Calculated properties

clean anatase TiO2(101), surface Ti atom (bonded to 5 O, and to Cl of the adsorbate; 0.8 Å below the adsorbate-free surface's top heavy atom; one of 3 alike) beside intact adsorbed TiCl4, coverage 0.86 × 10¹⁴ cm⁻² | r2SCAN ΔSCF on r2SCAN+rVV10 geometries (remark: its lab check passed, but had no case like this; its calibration, in a metal, may not carry over; less sure, as electrons probably drifted into a level that the hole pulls down; less sure for a transition metal in a compound) | binding energy Eb of the titanium 2p3/2 level with respect to the vacuum level of the surface without adsorbates (calibrated to one measured line) 463.37 eV
Se-site-doped 2H-MoSe2 (P63/mmc) with an atomic ratio Cl/(Se + Cl) of 1% (3.2×10²⁰ cm⁻³), bulk layered crystal, periodic neutral dopants, undoped r2SCAN+rVV10 lattice, site symmetry 3m, no SOC | TASK on r2SCAN+rVV10 geometries (remark: not checked against measurements; another form is close in energy, and other methods may prefer it; its carriers are neither clearly free nor bound) | energy of the conduction-band valley at fractional position 0.25 along the K→H line relative to the conduction-band minimum, undoped host 0.032 eV | E_VBM − Ev(K) in the undoped host 0.330 eV | shift on doping of the K hole-valley depth below the valence band maximum -0.004 eV
HfSiO4 (space group I41/amd), Y-F pair (Y(Hf)–F(O)), charge +1, spin 1/2, about Cs symmetry, nucleus: F with 1 Si at 1.66 Å, 1 Y at 2.30 Å and 1 Hf at 2.51 Å, part of the defect, 4.33 Å from the atom with the most spin | hybrid DFT (HSE06) | integrated spin magnetization in the atom's Voronoi volume 0.000 electrons
clean Ge(001)-2×1, reaction H2S(g) → SH* + H* (dissociative adsorption) at neighbouring atoms of two dimers in one row (bare Ge and bare Ge), 2.56 nm² cell | transition-state theory on r2SCAN+rVV10 (remark: this method missed its lab check on barriers) | log10[k(300 °C)/s⁻¹], starting from the adsorbed state 10.9 | log10[k(400 °C)/s⁻¹], starting from the adsorbed state 11.0 | log10[k(500 °C)/s⁻¹], starting from the adsorbed state 11.2
gas-phase dissociative electron attachment e⁻ + Ti(OMe)4(OMe2) → Ti(OMe)3(OMe2) + OCH3⁻ | ωB97M-V//ωB97X-D3(BJ) (remark: not checked against measurements) | thermochemical reaction threshold ΔE(0 K) 2.29 eV
the gas-phase protolysis Ni(NH2)Cl + NH3 → Ni(NH2)2 + HCl | ωB97X-D3(BJ) | interatomic distance R(Ni-N) of the newly created bond in the first product 1.79 angstrom | Mayer bond order (MBO) of the newly formed Ni–N bond in the first product 1.01 | Hirshfeld partial charge on the Ni atom of the first product 0.41 e | r(H–Cl) for the bond formed in the second product 1.28 angstrom | second-product Mayer bond order for the newly created H–Cl bond 0.99
nickel silicide Ni2Si (space group Pnma), Pd hopping between interstitial positions, short axis b, intermediate axis a, long axis c | DFT (r2SCAN) | Bader charge of Pd in the lowest-energy configuration -0.44 e | local magnetic moment on Pd in the most stable configuration 0 μ_B | defect-induced volume change upon relaxation, lowest-energy state 22.8 Å³ | minimum Pd-Si distance in the ground state 2.41 angstrom | minimum Pd-Ni distance in the ground state 2.64 angstrom
wurtzite GaN, F-Mn pair (F(i)–Mn(Ga)), charge 0, spin 3/2, about Cs symmetry, nucleus: N with 3 Ga at 1.93 to 2.05 Å and 1 Mn at 1.97 Å, 1.97 Å from the atom with the most spin, mean of 2 alike | hybrid DFT (HSE06) | ¹⁴N HFC principal value Aii (lowest in magnitude) 0.15 MHz | ¹⁴N principal hyperfine coupling constant (middle by magnitude) 1.39 MHz | ¹⁴N HFC tensor principal value of greatest magnitude -8.56 MHz | core polarisation term of the ¹⁴N isotropic HFCC 2.92 MHz
BAs (space group F-43m), Ti solute atom at an B lattice site, coherent TB on (111),, rotational twin, defect charge q = +1 | HSE06 on r2SCAN geometries (VASP) (remark: not checked against measurements; uncertain by about 0.005 eV from the potential step across the fault) | dopant segregation energy at the site closest to the fault plane, taken from the side of the polar fault with the lower dopant energy, negative values meaning segregation is favored 0.146 eV | dopant segregation energy at the most favorable site near the fault, taken from the side of the polar fault with the lower dopant energy, negative values meaning segregation is favored -0.273 eV
C-doped tetragonal (P42/nmc) ZrO2 with C on 3.12% of anion sites and charge-compensating O vacancies on 3.12% of O sites, no external stress, supercell composition Zr32C2O60 | r2SCAN+rVV10 | average QTAIM atomic charge of Zr 2.66 e | average QTAIM atomic charge of O -1.35 e | average QTAIM atomic charge of C -1.95 e
ordinary-density a-SiO2 constructed with a bond-switching algorithm, one Cl2 molecule, guest stationary in the most stable position of one cell, its centre 2.88 Å from the nearest atom of the empty glass, nearest guest–host pair Cl–O at 3.10 Å | r2SCAN+rVV10 (remark: the glass is a bond-switching model) | net molecular charge (Bader) 0.01 e | molecular bond length 1.981 angstrom | largest shift in position of a host atom 0.14 angstrom | host strain energy 0.03 eV
yttrium aluminum nitride YAl3N4 (space group Cm), Ag substitutional on Al, chemically ordered alloy, 2a site, 4 N neighbors, mean bond length 1.96 Å | DD-RSH-CAM (remark: less sure for a partly filled d or f shell; the carriers may be the host's own; a charge may not be stable) | (4+/3+) defect level above the top of the valence band 0.92 eV | (4+/3+) defect level below the bottom of the conduction band 3.34 eV
reaction Mo(cyclo[CCHCHCHCH])(Cp)* → Mo(Cp)* + cyclo[CCHCHCHCH]* on Mo(111) | harmonic transition-state theory on rev-vdW-DF2 (remark: this method missed its lab check on barriers; an adsorbate's ring lies on the surface, and has nearly left its metal; the barrier may be far too high, as the path may not begin at the reactant's lowest pose) | log10 kf(200 °C) in s⁻¹ 4.0 | log10 kf(300 °C) in s⁻¹ 5.5 | log10 kf(400 °C) in s⁻¹ 6.5
reaction of Si(NH2)(OH)2-N(SiH3)2 (cluster model of silicon nitride) with HO2⁻ in water that cleaves the Si-N bond of the cluster while leaving the O-O bond of HO2⁻ intact, explicit solvation by 3 further H2O, 1 mol dm⁻³ etchant, by an associative mechanism | ωB97M-V/SMD//B3LYP-D4 (remark: this method missed its lab check) | electronic energy of the entrance-channel complex relative to the separated-reactant asymptote -79.3 kJ mol⁻¹ | electronic energy of the Si–O bond-forming first transition state with respect to the separated reactants -27.9 kJ mol⁻¹ | electronic energy of INT1 (adduct) relative to the isolated reactants -65.4 kJ mol⁻¹ | second-step (H transfer) transition-state electronic energy relative to the reactants at infinite separation -42.2 kJ mol⁻¹ | electronic energy ΔE of intermediate 2 (adduct) referenced to the free reactants -71.3 kJ mol⁻¹ | third-transition-state electronic energy ΔE measured from the isolated reactants (Si–O bond making) -43.4 kJ mol⁻¹
fluorine interstitial defect in a-Ga-Zn-O, Ga/Zn = 1/5, mean of the values at the individual sites | DD-PBE0 (remark: a learned potential made the glass; not checked against measurements; a lower hop is often missed; one hop doesn't show how mobile it is) | smallest single-hop migration energy barrier for F at charge -1 0.81 eV
bare Ru(0001), band of the antisymmetric In-C stretch of CH3 bonded to In (one mode per cell) at the reacting site after the step InMe3 → InMe2* + Me*, 1.0 nm² cell | r2SCAN+rVV10 (remark: such values missed their lab check in r2SCAN+rVV10; the product may have lower forms) | harmonic frequency 470 cm-1 | harmonic wavenumber ν̃ of the deuterated analogue (D instead of H) 432 cm-1
rhombohedral LaAlO3 (space group R-3c), Sb on Al's site, net spin 1 μB at charge +1 and 0 μB at charge 0 | DFT (r2SCAN) (remark: one charge is never the lowest (negative U); such energies were too low in their lab check) | vertical defect-to-conduction-band transition energy, initial charge 0 2.66 eV | Eem^vert (h⁺ capture, initial q = 0) 1.73 eV
Al (space group Fm-3m), randomly placed Br atoms on Al sites, 2.9 per 100 lattice sites | DFT (PBEsol) (remark: many defects may have changed form on relaxing) | density 2.84 g cm⁻³ | volumetric strain with respect to the ideal crystal with an equal number of sites (error bar of at least 0.5 percentage points) 2.8 %
fluorinated w-ZnO(10-10) (11.9 F/nm²), ligand transfer F* + BCl3 → Cl* + BFCl2, which hands Cl to a top Zn atom (originally bonded to 4 F and 1 O; already with 1 Cl in place of as many F), cell area 1.34 nm² | HSE06-D3(BJ)//r2SCAN+rVV10 (remark: not checked against measurements; the surface is metastable, as it has a lower form) | adsorption energy before reaction (negative if bound) -0.57 eV | reaction energy ΔE = E(separated products) − E(separated reactants) -1.09 eV | E(adsorbed products) − E(separated reactants) -1.47 eV | E_des(product) 0.38 eV
a single Fe adatom at a B step (with a triangular microfacet) of Hf(0001) | r2SCAN+rVV10 (remark: this method missed its lab check on barriers; the adatom is metastable, as it's lower once it enters or rearranges the surface; the program warned about an electronic state; functionals disagree on its spin; the slab's magnetism may be an artefact) | activation energy for step descent via the exchange mechanism, starting at the upper edge 0.349 eV | Ehrlich-Schwoebel (ES) barrier, exchange mechanism, as descent saddle minus terrace saddle 0.304 eV
Mo3Si (space group Pm-3n), He trapped at a vacancy of Si, He next to 2 Mo and 4 Si, one Mo atom moved from its own site to a site of Si | DFT (r2SCAN) | ħω_min of the three He normal modes (frozen host) 52 meV | ħω_2 of He in the frozen host (ω1 ≤ ω2 ≤ ω3) 65 meV | highest He vibrational frequency ħω in the rigid-lattice approximation 65 meV
monoclinic HfO2 (space group P21/c), Si-Al pair (Si(Hf)–Al(Hf)), charge 0, spin 1/2, about C1 symmetry, nucleus: Hf with 7 O at 2.03 to 2.32 Å, 2.14 Å from the atom with the most spin | r2SCAN on HSE06 geometries (remark: a lower, rearranged state exists) | integrated spin magnetization in the atom's Voronoi volume -0.005 electrons
polar o-Hf0.5Zr0.5O2 co-doped on the cation sublattice with Si (3.12%) and Ce (3.12%), zero stress, one Hf15Zr15SiCeO64 special quasirandom structure (SQS) | DFT (PBEsol) (remark: not checked against measurements) | ε∞ (mean) 5.39
gas-phase reaction RuF5 + HI → RuF4I + HF | PW6B95-D3(BJ)//ωB97X-D3(BJ) (remark: the same calculation in ωB97M-V missed its lab check on activation energies) | activation enthalpy ΔH‡ at 298 K (quartet pathway, relative to isolated reactants) -56.7 kJ mol⁻¹
reaction Ir(MeCp)(chd)* → Ir(chd)* + (MeCp)* on Ir(211) precovered with 7.7 NH per nm², 1.82 nm² cell, chd: 1,3-cyclohexadiene | rev-vdW-DF2 (remark: the barrier may be far too high, as the path may not begin at the reactant's lowest pose) | breaking Ir-C bond distance at the TS 2.46 angstrom | transition-state imaginary-mode wavenumber with immobile slab atoms, sign dropped 89 cm-1 | net Bader charge of the adsorbate at the transition state -0.13 e | ΔZPE‡ (forward) -0.02 eV
C vacancy with added 3 H near the interface of SiO2 on the polar faces of 4H-SiC, 3.8 Å deep in 4H-SiC, interface 1, Si-face (0001) 4H-SiC/SiO2 | DFT (r2SCAN) (remark: one site in one model; not checked against measurements) | total energy gain from adding 3 free H atoms, charge state +2 throughout 5.29 eV | total energy gain from adding 3 free H atoms, charge state +1 throughout 7.77 eV | total energy gain from adding 3 free H atoms, charge state 0 throughout 7.50 eV | total energy gain from adding 3 free H atoms, charge state -1 throughout 7.45 eV | binding energy (positive if bound) relative to 3 free H atoms (Fermi level at the VBM of 4H-SiC) 6.80 eV | binding energy (positive if bound) relative to 3 free H atoms (Fermi level at mid-gap of 4H-SiC) 7.77 eV
hafnium zirconium oxide HfZrO4 (space group Pc), Y-W pair (Y(Hf)–W(Hf)), polar orthorhombic phase, Hf and Zr in alternate (001) planes, charge 0, spin 1/2, about C1 symmetry, nucleus: Y with 7 O at 2.15 to 2.36 Å, part of the defect, 3.8 Å from the atom with the most spin | hybrid DFT (HSE06) | integrated spin magnetization in the atom's Voronoi volume 0.001 electrons | integrated d spin density inside the atomic PAW sphere 0.001 electrons
gas-phase reaction ZnH(C2H5) + H2 → ZnH2 + C2H6 | transition-state theory with Eckart tunneling on PW6B95-D3(BJ)//ωB97X-D3(BJ) (remark: the same calculation in ωB97M-V missed its lab check on rates) | log10 of the high-pressure-limit rate constant (cm³ molecule⁻¹ s⁻¹) at 100 °C -33.8 | log10 of the high-pressure-limit rate constant (cm³ molecule⁻¹ s⁻¹) at 200 °C -29.3 | log10 of the high-pressure-limit rate constant (cm³ molecule⁻¹ s⁻¹) at 300 °C -26.3 | log10 of the high-pressure-limit rate constant (cm³ molecule⁻¹ s⁻¹) at 400 °C -24.1
glassy CaMgSi2O6, reaction Si-O + NH3 → Si-NH2 + H-O of one molecule with one Si-O bond, attack at Si with 4 O nearest neighbors, breaking a typical 1.68 Å bond to O, which has 2 Si and 1 Ca neighbors and bond angles of 89° and 124° with that bond | r2SCAN+rVV10 (remark: a learned potential made the glass; other bonds change too; the highest of 2 saddles; rough, as the saddle's unstable mode wasn't resolved; includes a lasting rearrangement of the glass) | zero-point energy correction to the transition-state energy relative to the free gas and the empty glass 0.14 eV
Si(110) with a single hydrogen atom chemisorbed on each first-layer silicon atom, etch step (*Si)SiCl3 → *SiCl + SiCl2(g) (SiCl2 leaving; once the site has reacted with 2 HCl), in-plane cell area of 1.25 nm² | transition-state theory on rev-vdW-DF2//r2SCAN+rVV10 (remark: r2SCAN+rVV10 missed its lab check on barriers; a higher saddle may lie on the way; a lower path may exist; other bonds change too) | log10 of the barrier-crossing rate constant in s⁻¹ at 25 °C 0.1 | log10 of the barrier-crossing rate constant in s⁻¹ at 250 °C 5.5 | log10 of the barrier-crossing rate constant in s⁻¹ at 600 °C 8.4
cyclo[CH(O)CHCH2CH2CHCH](ads) + O(ads) → cyclo[CH(O)CHCHCH2CHCH](ads) + OH(ads) on Rh(100) | RPBE//rev-vdW-DF2 | barrier height from the separately adsorbed reactants 1.29 eV
amorphous Ga-Zn mixed oxide with a molar Ga-to-Zn ratio of 2:1, O atom (bonded to 3 Ga; 2.86 Å from the defect) at interstitial H (charge -1; as a hydroxyl; nearest metals Ga at 2.5 Å, Zn at 2.5 Å, Ga at 2.5 Å, Ga at 2.7 Å and Ga at 2.8 Å) | DFT (r2SCAN) (remark: such values missed their lab check; a learned potential made the glass; metals trap two of the electrons) | C_Q (e²qQ/h) of ¹⁷O 5.67 MHz | η (EFG) 0.28